DFT results

- cesium silicofluoride (space group Fm-3m): HSE06 calculated VBM–CBM gap 9.56 eV
- Li2Ba4Si4O12Te (space group I-42m): HSE06 calculated VBM–CBM gap 3.92 eV
- Ca4Ni3O10 (space group Pbca): HSE06 calculated VBM–CBM gap 2.45 eV
- Ag12Cd6Sn4TaMoTe12Se12 (space group C2): HSE06 calculated VBM–CBM gap 0.34 eV
- cupric molybdate (space group P21/m): HSE06 calculated VBM–CBM gap 3.71 eV
- SrMg7Zn16N16 (space group P-3m1): r2SCANh calculated VBM–CBM gap 1.28 eV
- MgAlF5 (space group C2/c): evGW0 calculated VBM–CBM gap 13.07 eV
- PdInTe4 (space group Cmcm): r2SCAN+rVV10 calculated VBM–CBM gap 0.00 eV
- Ta2NbCdP2S2 (space group Pmn21): r2SCAN calculated VBM–CBM gap 0.00 eV
- Lu7Zr8N16 (space group R-3m): PBEsol calculated VBM–CBM gap 0.00 eV
- Li4V2O7 (space group P212121): r2SCAN calculated VBM–CBM gap 3.90 eV
- GdIn17SnSe8S9 (space group P3m1): HSE06 calculated VBM–CBM gap 1.09 eV